Calculated properties

Formula	Symmetry	System	Method	Remark	Result
the bcc Mo(110) / 4 atomic planes of Mo2N (fcc metal with ordered N in half of its octahedral holes)(001) / bcc Mo(110) junction	-	listed from the bottom up, matched at 8:3:8 surface cells, strained by up to 3.2%, each crystal's close-packed rows turned from the last one's by 8° then 8°	r²SCAN	an idealized interface; a layer is distorted or partly rebuilt; a lower structure may exist	d between underlying molybdenum and Mo2N 2.28 Å; nearest-neighbour Mo–N spacing (minimum) between the underlying Mo and the Mo2N 2.07 Å; shortest Mo-Mo distance (between the lower Mo and the Mo2N) 2.46 Å
carbon–lead neutral-atom pair in isolation	-	lowest electronic state found, the interaction energy over the bare nuclei's repulsion	scalar-relativistic r2SCAN	not checked against measurements; lacks spin-orbit coupling, which matters here	φ(r = 0.8 Å) 0.0179; φ(r = 0.9 Å) 0.0124; φ(r = 1 Å) 0.00855; φ(r = 1.1 Å) 0.00583; φ(r = 1.2 Å) 0.00386; φ(r = 1.3 Å) 0.00243
zircon-type hafnium(IV) silicate	-	Zr replacing Hf (Zr_Hf)	HSE	this charge state isn't settled	shortest Zr–O separation, defect charge 0 2.12 Å; Δr(Zr) from the lattice site, q = 0 0.00 Å; shortest Zr–O separation, defect charge -1 2.19 Å; Δr(Zr) from the lattice site, q = -1 0.00 Å
amorphous In-Ga-Zn oxide (In:Ga:Zn = 10:1:1)	-	Ga atom (bonded to 4 O; 3.61 Å from the defect) at an O vacancy holding one H (charge -1; as H on metal; the missing O was bonded to 3 In; nearest metals In at 2.1 Å, In at 2.1 Å, In at 3.1 Å, In at 3.6 Å and Ga at 3.7 Å)	r²SCAN	not checked against measurements; a learned potential made the glass; it may ionize in a larger cell; metals trap two of the electrons, and in HSE06 such forms are almost never as stable as charge +1; includes a lasting rearrangement of the glass; without the cell's charged background, about 0.2 eV higher per unit of positive charge; with the core hole its sign may differ	initial-state Ga 1s core-level shift (CLS) from the mean Ga binding energy in the defect-free film -0.17 eV; initial-state Ga 1s core-level shift (CLS) from the same atom's binding energy in the pristine structure 0.03 eV
gas-phase negative ion formation via e⁻ + CuCl(PF3) → Cu(PF3) + Cl⁻	-	-	r2SCAN-D4//ωB97X-D3(BJ)	not checked against measurements	thermochemical threshold at 0 K 1.49 eV
LuSi	Cmcm	interstitial Lu	PBEsol + transition-state theory with r2SCAN vibrations	the same calculation in r2SCAN missed its lab check on diffusion in compounds; its lowest form is Lu on Si's site plus Si interstitial	base-10 logarithm of the b-axis defect diffusivity in cm²/s at 300 °C -15.2
wurtzite beryllium monoxide	P6_3mc	Co replacing Be (Co_Be), in the growth that favours it most, with chemical potentials relative to the elements of 0 eV for Co and -3.52 eV for Be	r2SCAN with HSE06 band edges	an unsure finite-size correction; not checked against measurements	defect formation energy of the -3 charge state for E_F at the valence band edge 25.29 eV
a single Ag adatom at a close-packed step of W(110)	-	-	r2SCAN+rVV10	the slab's magnetism may be an artefact	adatom energy at the step bottom relative to the terrace -0.381 eV
tetragonal (P42/nmc) Hf0.5Zr0.5O2 with B on 6.25% of the cation sites and compensating vacancies on 1.56% of the O sites	-	stress-free, one quasi-random Hf15Zr15B2O63 cell	r²SCAN	not checked against measurements; the tetragonal cell is distorted, and is tetragonal only on average	smallest of the three pseudocubic lattice parameters 5.090 Å; intermediate pseudocubic lattice constant 5.090 Å; longest pseudocubic axis 5.172 Å
amorphous In2O3	-	In atom (bonded to 5 O at 2.10 to 2.18 Å), defect-free, quenched sample 4	LAK on r2SCAN geometries	such values missed their lab check, which had only other elements; a learned potential made the glass; the sign means little, as η is near 1	indium-115 quadrupolar coupling C_Q 169 MHz
the gas-phase dissociative electron attachment e⁻ + SO2(OH) → SO2 + OH⁻	-	-	r2SCAN-D4//ωB97X-D3(BJ)	not checked against measurements	thermochemical threshold at 0 K -0.20 eV
regular O atom near the a-Al2O3/a-InGaZnO4 interface	-	1.6 Å into the amorphous InGaZnO4 from interface 2, total charge +1, reaction: O-H → H on another O, sought towards the channel's middle	r²SCAN	one path at one site in one model; an end point may not be fully relaxed; may include a change elsewhere in the stack; the reactants have a lower arrangement; the products have a lower arrangement; only H's modes are counted; not checked against measurements	ZPE correction to the forward barrier (H) -0.136 eV; forward-barrier shift from zero-point motion with deuterium -0.096 eV; zero-point vibrational energy correction to the reverse activation barrier, ordinary hydrogen (¹H) -0.133 eV; ZPVE correction to the reverse reaction barrier with D -0.094 eV; zero-point energy correction to the reaction energy, with hydrogen -0.002 eV; ΔE_ZPE (reaction, D) -0.002 eV